| compound | symmetry | system | theory | remark | result |
|---|---|---|---|---|---|
| La3Cu4P4O2 | I4/mmm | r2SCAN structure | PBEsol + Boltzmann transport with a constant mean free path | the same calculation in r2SCAN missed its lab check; may not be converged; so anisotropic that a polycrystal's value can lie far from the mean | apparent carrier density from the size of the mean Hall coefficient at 295 K 0.639 ×10²² cm⁻³; Hall mobility at 295 K per nm of mean free path 3.08 cm²/(V s) |
| Al(C2H5)Cl(ads) → AlCl(ads) + C2H5(ads) on γ-TiAl(110) with Al termination | - | - | optB88-vdW//rev-vdW-DF2 | this method puts whole depositions too far uphill | reaction energy (each species adsorbed separately) 0.35 eV |
| fluorinated (110) face of rutile-phase TiO2 carrying 5.2 terminal and 5.2 bridging fluorine atoms per square nanometer | - | surface F atom (bonded to Ti; level with the surface's top heavy atom; one of 6 alike) | r²SCAN on r²SCAN+rVV10 geometries | one of several forms of this termination; the surface is metastable, as it has a lower form | Bader charge of F (ground state) -0.57 e; Bader charge of F (with the core hole, counting its charge) 0.05 e |
| diffusion of the As interstitial or interstitialcy in bulk diamond-cubic Si | - | charge 0 | r2SCAN | not checked against measurements | migration barrier 0.16 eV |
| one Sr atom on a perfect InSe monolayer without a substrate | - | - | RPBE on r²SCAN+rVV10 geometries | the same calculation in r2SCAN+rVV10 missed its lab check; may not be converged | energy relative to the free atom (at the transition state for passing through) 0.37 eV |
| As-substituted 2H-MoSe2 (P63/mmc, 6.25% of the Se sublattice, 2.0×10²¹ dopants/cm³) | - | layered bulk, periodic dopants (q = 0), undoped r2SCAN+rVV10 cell, w/o SOC | r²SCAN on r²SCAN+rVV10 geometries | not checked against measurements | shift of the valence band edge on doping (aligned at the host's cores) 0.270 eV; spectral weight kept by the valence band edge 80 %; share of the valence band edge on As 10 %; shift of the conduction band edge on doping (aligned at the host's cores) 0.061 eV; spectral weight kept by the conduction band edge 95 %; share of the conduction band edge on As 0.6 % |
| amorphous In2O3 | - | In atom (bonded to 6 O at 2.13 to 2.30 Å), defect-free, quenched sample 1 | LAK on r²SCAN geometries | such values missed their lab check, which had only other elements; a learned potential made the glass | quadrupole coupling C_Q of ¹¹⁵In 104 MHz |
| silicon substituted on the hafnium site at the 180° domain wall on (100) in ferroelectric Pca2_1 HfO2 | - | defect of charge 0 at (0, 0, 0) in paraelectric parent coordinates, one per 51 Å² of wall, tetragonal pattern unreversed, polar layers unshifted | r²SCAN+rVV10 | not checked against measurements; the fixed cell favours places midway through a step; the wall is held partway through a step, so it depends on the defects' spacing | binding energy to the wall (positive if they attract) 0.727 eV |